DFT results

Task: estimate the r²SCAN+rVV10 result for TcSe3O4 (Pm).
Answer: density of states effective mass for electrons 2.3 m_e, N_C (300 K) 8.6e+19 cm⁻³, E_CB2 − E_CB1 2.25 eV, hole effective mass m_p* 1.4 m_e, valence band DOS mass 2.4 m_e and valence-band effective DOS at 300 K 9.2e+19 cm⁻³

Q: What does r²SCAN give for NiHf2S4 (Cm)?
A: The density of states effective mass for electrons is 2.8 m_e, the N_C (300 K) is 1.2e+20 cm⁻³, the E_CB2 − E_CB1 is 0.31 eV, the hole effective mass m_p* is 0.59 m_e, the valence band DOS mass is 0.61 m_e and the valence-band effective DOS at 300 K is 1.2e+19 cm⁻³.

Task: estimate the r²SCAN+rVV10 shifted to the HSE06 gap result for C₆H₈N₁₀S₂Zn (P1̄).
Answer: n_∞ 1.84, clamped-ion dielectric permittivity ε(∞) 3.39, n at 589 nm 1.89, Δn (long-wavelength limit) 0.265, birefringence at 589 nm 0.294 and Abbe number 24

Q: What does r²SCAN+rVV10 give for AcOSbSe₂ (P4/nmm)?
A: The avg. Bader vol. (Ac) is 22.5 Å^3, the avg. Bader vol. (Sb) is 24.2 Å^3, the avg. Bader vol. (O) is 13.7 Å^3 and the avg. Bader vol. (Se) is 32.5 Å^3.